## Br5 Cl1 Mg1 Pb2 (Cm)
DFT (r2SCAN) results
remark: without LO-TO splitting
highest zone-center phonon frequency: 284 cm-1

## La1 N4 Sc3 (P-43m)
PET-MAD-S 1.6+D3(BJ) (machine-learned potential) results
mean lattice thermal conductivity at 300 K: 17.74 W/(m K)
mean lattice thermal conductivity at 300 K with a single isotope of each element: 17.74 W/(m K)

## C3 P1 Zr4 (Pm-3m)
LAK results
formation energy: -0.88 eV/atom

## Co3 Rh1 (Pm-3m)
DFT-PBEsol results
formation energy: 0.07 eV/atom

## K2 O5 S2 (P21/m)
DFT (r2SCAN) results
remark: without LO-TO splitting
highest zone-center phonon frequency: 1177 cm-1

## In1 Ti2 Zn1 (P4/mmm)
DFT-PBEsol results
volume: 16.6 Å³/atom

## Ag1 Al7 La2 (P4mm)
PET-OMAD-S (machine-learned potential) results
elastic constant C44: 34.19 GPa
Poisson's ratio (Hill average): 0.306
longitudinal speed of sound in a polycrystal: 4.938 km/s
transverse speed of sound in a polycrystal: 2.609 km/s
elastic Debye temperature: 317.2 K

## Bi1 Os1 Pd1 (F-43m)
PBEsol+DMFT results
largest lasting moment of a d shell in the paramagnet: 0.016 μB
largest instantaneous moment of a d shell: 0.691 μB
mass enhancement of the quasiparticles: 1.006

## Al2 Cu3 Ti1 (P4/mmm)
WC results
net magnetic moment: 0.13 μB/atom

## Hf1 Pb2 (Cmcm)
DFT (r2SCAN) results
lowest optical phonon at the zone centre (negative if imaginary): 38.85 cm⁻¹

## SrCaPd2Ga2 (P-3m1), on the lattice of SrCaAu2Ga2
hybrid DFT (HSE06) results
density of states within about 0.2 eV of the Fermi level: 0.523 states/eV per atom

## F2 Hg1 (Pnma), uniaxial [100] strain of +2%
hybrid DFT (HSE06) results
calculated smallest direct gap: 2.678 eV
energy relative to the unstrained cell: 1.381 meV/atom
uniaxial stress, positive in tension: 1.559 GPa

## wurtsalt ZnZrN2, +3% biaxial (0001) strain at constant perpendicular cell length
SCAN results
energy relative to the unstrained cell: 32.37 meV/atom
mean in-plane stress, positive in tension: 13.42 GPa

## Cu1 Rh2 Ru1 Ti8 (I4/mmm)
DFT (r2SCAN) results
volume: 15.2 Å³/atom

## Nb1 Si1 Ta2 (Ama2), -0.5% (010) biaxial strain
HSE03+SOC results
calculated band gap: 0.00 eV

## Ge1 Hf1 Ta1 (P4/nmm)
DFT (r2SCAN) results
volume: 18.2 Å³/atom

## Rb2LuScS4 (P-3m1)
DFT-PBEsol results
hole mass (harmonic mean over directions): 0.574 m_e
shear modulus (Hill average): 31.03 GPa
Young's modulus (Hill average): 77.08 GPa
elastic constant C11: 91.09 GPa
elastic constant C12: 30.23 GPa

## Al4 As1 Ga1 Sb4 (R3m), +3% (0001) biaxial strain
PET-MAD-S 1.6 (machine-learned potential) results
volume: 29.5 Å³/atom

## Mo1 Ta3 (P4/nmm)
DFT (LDA) results
density of states within about 0.2 eV of the Fermi level: 0.996 states/eV per atom

## MgTiRhAl (F-43m)
LAK results
remark: doubtful
hole mass (harmonic mean over directions): 0.978 m_e

## Ba2 Ca1 O3 (Immm)
DFT-PBEsol results
formation energy: -2.71 eV/atom

## Ba1 In1 Sr2 (P4mm)
DFT-PBEsol results
formation energy: -0.24 eV/atom

## GaCl2I (P-1)
r2SCAN+D3(BJ) results
calculated smallest direct gap: 3.650 eV

## Rh1 Zr3 (Pm-3n)
r2SCAN+SOC results
volume: 19.9 Å³/atom

## As3 Ga1 In3 Sb1 (Pm)
PET-OMat-S (machine-learned potential) results
volume: 29.8 Å³/atom

## In4 P3 Sb1 (P-43m)
DFT-PBEsol results
remark: without LO-TO splitting
highest zone-center phonon frequency: 296 cm-1

## Cd4 Se1 Te5 Zn2 (P3m1), +3% biaxial (0001) strain at constant perpendicular cell length
CHGNet 0.3.0 (machine-learned potential) results
remark: without LO-TO splitting
highest zone-center phonon frequency: 153 cm-1

## Hg4MgSeTe4 (R3m)
PET-OMAD-S (machine-learned potential) results
remark: without LO-TO splitting
highest zone-center phonon frequency: 251 cm-1

## CsRbSe (F-43m)
DFT-PBEsol results
lowest optical phonon at the zone centre (negative if imaginary): 66.87 cm⁻¹
mean electronic relative permittivity: 3.540
long-wavelength refractive index (mean over directions): 1.881
birefringence (extraordinary less ordinary index): 0.000

## Al2 In1 P3 (P6322)
DFT (r2SCAN) results
formation energy: -0.22 eV/atom

## Al2 As2 Ga1 P1 (I-4m2), +2.4% (001) biaxial strain
hybrid DFT (HSE06) results
calculated band gap: 1.89 eV

## LaGaIn2O6 (R-3)
DFT-PBEsol results
lowest optical phonon at the zone centre (negative if imaginary): 101.7 cm⁻¹
mean electronic relative permittivity: 4.244
long-wavelength refractive index (mean over directions): 2.060
birefringence (extraordinary less ordinary index): -0.056